Computed values

Calculations on ZrGeO4 in I41/a with r2SCAN meta-GGA yield a ρ of 6.02 g/cm^3, an energy above the lowest-energy combination of other phases of -15 meV atom⁻¹ and a cohesive energy per atom of 6.29 eV atom⁻¹.

Calculations on Na4Pt3Bi2 in P-62m with r2SCAN meta-GGA yield a ρ of 8.91 g/cm^3, an energy above the lowest-energy combination of other phases of 116 meV atom⁻¹, a cohesive energy per atom of 3.22 eV atom⁻¹ and an electronic density of states at the Fermi level N(E_F) of 0.41 per eV per atom.